DFT results

We ran r2SCAN+rVV10 on the (001) surface plane of Ag2CdSnSe2S2 (space group C2) (remark: on (001), S next to Ag and Cd, H to Se) and found that its barrier to splitting adsorbed H2S in the try's functional is 0.07 eV, its transition-state energy for splitting H2S in the try's functional is -0.78 eV and its energy of H2S's fragments side by side in the try's functional is -1.03 eV.